Formula, Symmetry, Case, Method, Electronic DOS in a window of about ±0.2 eV centered on the Fermi energy [states/eV per atom]
AlIr3Pb2, #123, -, r2SCAN-L, 0.480
Hf2In2N, #166, at 8 GPa, r2SCAN+SOC, 0.341